Simulation summary

According to r2SCAN, LaTiO₂N (space group I2₁2₁2₁) has a mean atomic volume of 12 Å³/atom.
According to r2SCAN, ScMg2Rh3 (space group P-3m1) has a mean atomic volume of 15 Å³/atom.
According to r2SCAN, TiFeCo (space group Imma) has a mean atomic volume of 13 Å³/atom.
According to r2SCAN+rVV10, SbO₂F (space group P2₁/c) has a mean atomic volume of 12 Å³/atom.
At the r2SCAN+rVV10 level, Cu₂GaAlTe₄ (space group I-4) shows a mean atomic volume of 27 Å³/atom.
At the r2SCAN+rVV10 level, Rb2CuP (space group Cmcm) shows a mean atomic volume of 28 Å³/atom.
At the r2SCAN+U level, Ni₆OF₁₀ (space group P-1) shows a mean atomic volume of 11 Å³/atom.
According to r2SCAN, SrSn₃F₁₂ (space group C2) has a mean atomic volume of 16 Å³/atom.
At the HSE06+D3 level, CuAs₁₁S₁₂Br₁₂ (space group P1) shows a mean atomic volume of 24 Å³/atom.
According to r2SCAN, ScZrRuCu (space group P4/nmm) has a mean atomic volume of 17 Å³/atom.
According to r2SCANh, γ-Ge₃N₄ has a mean atomic volume of 10 Å³/atom.
According to r2SCAN+rVV10, Tl15Sr16AuBr32Cl16 (space group P1) has a mean atomic volume of 33 Å³/atom.
At the r2SCAN level, TaO(AsO₄) (space group P4₁2₁2) shows a mean atomic volume of 16 Å³/atom.
At the r2SCAN level, Na₂Mg₂Hf₄AgCdB₁₀ (space group P3m1) shows a mean atomic volume of 13 Å³/atom.
At the r2SCAN level, Y₄Si₂PO₈Cl (space group P2₁/m) shows a mean atomic volume of 14 Å³/atom.
At the r2SCAN+rVV10 level, W₃Se₄ (space group R-3) shows a mean atomic volume of 21 Å³/atom.
According to r2SCAN, LuPt₅Si (space group P4/mmm) has a mean atomic volume of 16 Å³/atom.
At the r2SCAN level, AlTi2O5 (space group Cmcm) shows a mean atomic volume of 11 Å³/atom.
At the r2SCAN level, CuPF6 (space group R-3) shows a mean atomic volume of 12 Å³/atom.
According to r2SCAN+U+rVV10, CaCu₅RuV₆O₂₃ (space group P2₁) has a mean atomic volume of 12 Å³/atom.
According to r2SCAN+U, Cs₂FeAlO₄ (space group F-43m) has a mean atomic volume of 18 Å³/atom.
At the r2SCAN level, CsCeZnSe₂S (space group Cmcm) shows a mean atomic volume of 31 Å³/atom.
At the r2SCAN+rVV10 level, ScAl7P8 (space group P3m1) shows a mean atomic volume of 21 Å³/atom.
At the r2SCAN level, Os4ZnAl6Ge (space group P2) shows a mean atomic volume of 14 Å³/atom.
At the r2SCAN level, Na3CuNb2Sb2O12 (space group P-1) shows a mean atomic volume of 13 Å³/atom.
According to r2SCAN, Na5Ta12N20 (space group C2/m) has a mean atomic volume of 12 Å³/atom.
At the r2SCAN level, Ta₁₈N₂₉ (space group Amm2) shows a mean atomic volume of 13 Å³/atom.
At the r2SCAN+rVV10 level, Ta7S2 (space group I4/mmm) shows a mean atomic volume of 17 Å³/atom.
At the r2SCAN+rVV10 level, Ge₄₀Sb₇ (space group P31m) shows a mean atomic volume of 24 Å³/atom.
At the HSE06+D3 level, Au4Sb4P8IF47 (space group P1) shows a mean atomic volume of 17 Å³/atom.
At the r2SCAN level, Co₂BeAl (space group Fm-3m) shows a mean atomic volume of 10 Å³/atom.
At the r2SCAN level, ordered Ta₀.₅Nb₀.₅C (space group R-3m) shows a mean atomic volume of 11 Å³/atom.